Simulation summary

Crystal, Space group, Case, Functional, Result
Hf₃GeC₂, No. 194, "ion: Cu, by: interstitial, directions: 1", a learned potential (on structures that it relaxed and DFT didn't), activation energy for interstitial copper hopping from a machine-learning force field 0.86 eV
Hf₃ZrN₄, No. 187, "ion: Cu, by: interstitial", the learned potential PET-MAD (on structures that it relaxed and DFT didn't), activation energy for interstitial copper hopping from a machine-learning force field 0.86 eV; 3D migration barrier of interstitial Cu (machine-learning potential) 1.91 eV